Calculated properties

Formula & Space group & System & Functional & Remark & Surface energy [J/m²] \\
\hline
monoclinic MgCuSi$_{3}$N$_{5}$ & Cc & (100) surface plane & r2SCAN+rVV10 & may be polar & 2.3 \\
cubic ZnIrHf$_{2}$ & Fm-3m & (331) surface plane & r²SCAN & - & 1.5 \\
orthorhombic CuLi$_{2}$I$_{3}$ & Cmc2$_{1}$ & (310) surface plane & r2SCAN+rVV10 & - & 0.2 \\
Zn8Al8BiAs7S8 & R3m, rhombohedral & (10-11) face & r²SCAN & - & 0.8 \\
forsterite (Mg$_{2}$SiO$_{4}$) & Pnma & (100) surface plane & r²SCAN & - & 1.2 \\
tetragonal Ta$_{2}$CN & I4$_{1}$/amd & (101) surface plane & r²SCAN & - & 1.9 \\
tetragonal Cd$_{2}$GeSiAs$_{4}$ & I-4 & (100) surface plane & r2SCAN+rVV10 & - & 0.9 \\
rhombohedral Mo$_{6}$LiNa$_{3}$Se$_{8}$ & R-3 & (02-21) surface plane & r²SCAN & perhaps lowered by a distortion & 0.5 \\
orthorhombic ZrSrSe$_{3}$ & Pnma & (101) surface plane & r²SCAN & - & 0.5 \\
tetragonal Au$_{2}$Ir$_{2}$Cr$_{3}$ & I4/mmm & (001) surface plane & r²SCAN & - & 0.9 \\
orthorhombic perovskite TiCdO$_{3}$ & Pnma & (001) surface plane & r²SCAN & - & 1.1 \\
orthorhombic Nd$_{3}$La$_{5}$O$_{12}$ & I2$_{1}$2$_{1}$2$_{1}$ & (101) surface plane & r²SCAN & - & 1.0 \\